First-principles data

tetragonal Rb2PdI5Br (space group P4212, #90) by r²SCAN+rVV10 → calculated density 4.95 g/cm^3, formation energy ΔE_cp relative to the most competing phases 9 meV atom⁻¹, cohesive energy (E_coh) 2.58 eV atom⁻¹